DFT results

Within RPBE//rev-vdW-DF2, the reaction SiI* → I* + Si* on Si/Ti-terminated C54-TiSi2(131) (axes a < b < c) (remark: the surface itself rearranges) is found to have an activation energy from the adsorbed reactant of 0.22 eV.
Within optB88-vdW//rev-vdW-DF2, the elementary step CH3C(CH)CH2* + * → CH3C(CH)CH* + H* on Mo(321) (remark: the same calculation in rev-vdW-DF2 missed its lab check) is found to have an activation energy from the adsorbed reactant of 0.55 eV.
the elementary step CCHCHCHCHC* + * → CCHCHCCHC* + H* on Rh(111) was studied in RPBE//rev-vdW-DF2, where its activation energy from the adsorbed reactant equals 0.82 eV.
Within rev-vdW-DF2, the reaction cyclo[CH(O)CHCHCHCH]* → (Cp)* + O* on Ru(10-15) (remark: this method missed its lab check) is found to have an activation energy from the adsorbed reactant of 0.17 eV.
SiH2CH3_ad → SiHCH3_ad + H_ad on PtSi (011) (Si-terminated, axes b < a < c) was studied in RPBE//rev-vdW-DF2, where its activation energy from the adsorbed reactant equals 0.89 eV.
the dissociation step *CNCO → *CN + *CO on the (0001) facet of Co was studied in optB88-vdW//rev-vdW-DF2 (remark: the same calculation in rev-vdW-DF2 missed its lab check), where its activation energy from the adsorbed reactant equals 0.45 eV.
the surface reaction Ta(NH2)(HI)I2* → Ta(NH2)I2* + HI* on the N termination of ε-phase TaN(10-11) was studied in r2SCAN+rVV10//rev-vdW-DF2 (remark: the same calculation in rev-vdW-DF2 missed its lab check; the saddle is mainly another motion than the bond's breaking; further bonds break past the saddle), where its activation energy from the adsorbed reactant equals 0.08 eV.
the splitting of surface-bound CuF into adsorbed copper and fluorine atoms on Cu(111) was studied in RPBE//rev-vdW-DF2, where its activation energy from the adsorbed reactant equals 0.23 eV and its apparent activation barrier, referenced to the gas-phase reactant equals -1.55 eV.
Within rev-vdW-DF2, CH3CHCH2_ad → CH3CHCH_ad + H_ad on IrSi (011) (Si-terminated, axes b < a < c) (remark: this method missed its lab check) is found to have an activation energy from the adsorbed reactant of 0.74 eV and an apparent activation barrier, referenced to the gas-phase reactant of -0.42 eV.
scission of surface-bound CH2NH2 into surface-bound CH2 and NH2 on the N/Ti termination of TiN(100) was studied in optB88-vdW//rev-vdW-DF2 (remark: the same calculation in rev-vdW-DF2 missed its lab check), where its activation energy from the adsorbed reactant equals 1.43 eV.
Within RPBE//rev-vdW-DF2, the carbon-depositing step CCHCHCCCHC* → CHCHCCCHC* + C* on the (211) face of iridium is found to have an activation energy from the adsorbed reactant of 1.30 eV.
Within optB88-vdW//rev-vdW-DF2, Ni(CH3NC(CH3)NCH2)(Me-amd)* → Ni(Me-amd)* + CH3NC(CH3)NCH2* on the Ni/Si-terminated NiSi(111) surface (Me-amd: N,N'-dimethylacetamidinate) (remark: the same calculation in rev-vdW-DF2 missed its lab check; the barrier may be far too high, as the path may not begin at the reactant's lowest pose) is found to have an activation energy from the adsorbed reactant of 1.00 eV.
Within rev-vdW-DF2, the reaction Ni(CO)3* → Ni(CO)2* + CO* on Ni-terminated δ-Ni2Si(100) (axes b < a < c) (remark: this method missed its lab check) is found to have an activation energy from the adsorbed reactant of 0.37 eV.
the reaction COOH* → CO2* + H* on Co/Si-terminated CoSi2(110) was studied in optB88-vdW//rev-vdW-DF2 (remark: the same calculation in rev-vdW-DF2 missed its lab check), where its activation energy from the adsorbed reactant equals 0.92 eV.
the elementary step SiF2* + * → SiF* + F* on Mo3Si(110) with Si termination was studied in optB88-vdW//rev-vdW-DF2 (remark: the same calculation in rev-vdW-DF2 missed its lab check), where its activation energy from the adsorbed reactant equals 0.66 eV and its apparent activation barrier, referenced to the gas-phase reactant equals -1.27 eV.